Compound  Symmetry  Method  Volume [Å³ per atom]
AlIn3NP2As  Pm, #6  PBEsol  21.4